formula & case & functional & remark & result \\
\hline
2H-molybdenum ditelluride & Mo-site Cd (Cd$_{\mathrm{Mo}}$) & r2SCAN+rVV10 & the spin is unsure & number of unpaired electrons per defect of charge +2 2; local magnetic moment on the Cd atom in charge state +2, within its PAW sphere 0.03 μ_B \\
hydrolytic cleavage of the silicon–germanium bond of the SiGe model compound Si(GeH$_3$)$_2$(OH)-GeH$_3$ facilitated by aqueous H$_3$PO$_4$ & direct mechanism with no adduct intermediate, 3 additional explicit waters, etchant concentration 1 mol/L & ωB97M-V/C-PCM//B3LYP-D4 & this method missed its lab check; the change with temperature is unreliable; ωB97M-V's barriers for Ge and SiGe are far above those from measured etch rates & log10 of the Eyring rate constant per bond (s⁻¹) at 80 °C and 1 M etchant -4.4; log10 of the Eyring rate constant per bond (s⁻¹) at 160 °C and 1 M etchant -3.3 \\